Simulation summary

crystal; space group; system; theory; remark; substitutional energy [eV]
chalcopyrite ZnSnAs2; I-42d; Mn substituting for Zn, 1 in 8; DFT (PBEsol); -; 1.01
Nb5Te4; I4/m; Cd substituting for Nb (12-fold site), 1 in 15; DFT (r2SCAN); -; 2.31
In4Al3P6As; R3m; Hg substituting for In (site 1 of 4), 1 in 12; SevenNet-l3i5 (machine-learned potential); -; 0.89
Zr4AuAs; P4/mcc; Nb at the Zr position (Nb_Zr), site fraction 1/16; GAM; doubtful: it includes the strain energy of another functional's geometry; 0.66
Ni2PTe2; P6_3/mmc; Pt at the Ni position (Pt_Ni), site fraction 1/12; r²SCAN+rVV10; -; 0.00
Y2CoZn; Fm-3m; Cu at the Co position (Cu_Co), site fraction 1/8; hybrid DFT (HSE06); -; -1.08
ZrV2O7; Pa-3; La at the Zr position (La_Zr), site fraction 1/4; r²SCAN+rVV10; -; 3.00
In4Ga4Se7Te; Pm; Pb substituting for In (site 1 of 4), 1 in 8; GAM; doubtful: it includes the strain energy of another functional's geometry; 1.01